Simulation summary

[HSE06 (partly with r2SCAN force constants) + T-matrix and Boltzmann transport] B3 aluminum monophosphide, Ta-on-Al substitution (Ta_{Al}), neutral, 2 unpaired electrons, 1e20 defects/cm³ (remark: the same calculation in r2SCAN missed its lab check; leaves out scattering by the defect's spin or reorientation): mean phonon-defect scattering rate (1 THz) = 1.8 ns⁻¹, mean phonon-defect scattering rate (1.5 THz) = 22 ns⁻¹, mean phonon-defect scattering rate (2 THz) = 450 ns⁻¹, mean phonon-defect scattering rate (3 THz) = 89 ns⁻¹, mean phonon-defect scattering rate (4 THz) = 90 ns⁻¹, mean phonon-defect scattering rate (6 THz) = 77 ns⁻¹